Calculated properties

Q: What does LAK give for ZrCoNi5Si6 (Cmm2) (remark: doubtful: it includes the strain energy of another functional's geometry)?
A: The formation enthalpy is -0.38 eV atom⁻¹.